{"formula": "Sb2Te3", "sg": "No. 166", "case": "-2% (0001) biaxial strain", "xc": "PBE+D3(BJ)", "E_strain [meV atom⁻¹]": 5.834, "average of the two in-plane principal stresses (tension taken as positive) [GPa]": -1.452}